Simulation summary

Calculations on Ca₂SiTe₄ in Imma (Imma-type order, 62% pairs of dissimilar atoms) with MACE-MPA-0 (machine-learned potential) yield a V/N of 31.1 A^3/atom.

With PBEsol+D3(BJ), we obtain for CsHg₂AlTe₄ in I222 (remark: doubtful: it relaxed to a cell whose proportions differ from the given one's by over 8%) a V/N of 33.4 A^3/atom.